Computed values

We ran transition-state theory on HSE06-D3(BJ)//r2SCAN+rVV10 on the etch step (*O)3Si(CF3) + HF(g) → (*O)2SiF(CF3) + *OH (HF breaking the Si-O back bond) on OH-terminated SiO2(101) (α-cristobalite, single silanols, 4.9 OH nm⁻²) (periodic slab with a lateral area of 1.63 nm²) (remark: r2SCAN+rVV10 missed its lab check on barriers) and found that its log10 of the reaction rate per free site in s⁻¹ from the gas phase at 1 Torr and 25 °C is -14.9, its log10 of the reaction rate per free site in s⁻¹ from the gas phase at 1 Torr and 250 °C is -7.5, its log10 of the reaction rate per free site in s⁻¹ from the gas phase at 1 Torr and 600 °C is -3.5, its log10 of the rate constant in s⁻¹ for reaction from the adsorbed state at 25 °C is -12.4, its log10 of the rate constant in s⁻¹ for reaction from the adsorbed state at 250 °C is -1.8 and its log10 of the rate constant in s⁻¹ for reaction from the adsorbed state at 600 °C is 3.8.
When the etch step F2(g) → F (on a further Si and a further Si) + F (on a further Si), with the surface's Si-Si parted (the first reaction of F2 near the Ge-Si back bond of (*Si)GeF3; once the site has reacted with 2 F2; Ge in place of the reacting Si atom) on silicon (100)-(2×1) with a single fluorine on each dimer atom (lateral cell area of 1.18 nm²) is calculated with transition-state theory on rev-vdW-DF2//r2SCAN+rVV10 (remark: r2SCAN+rVV10 missed its lab check on barriers; another bond may react more easily; the saddle may be that of another motion), the log10 of the reaction rate per free site (s⁻¹) from the gas at 1 Torr and 25 °C is 3.1, the log10 of the reaction rate per free site (s⁻¹) from the gas at 1 Torr and 250 °C is 3.1, the log10 of the reaction rate per free site (s⁻¹) from the gas at 1 Torr and 600 °C is 3.3 and the log10 of the rate constant (s⁻¹) from the adsorbed state at 25 °C is 11.0.